First-principles data

According to AM05, YRh2PtB (P4/mmm) has a theoretical band-gap energy of 0.00 eV.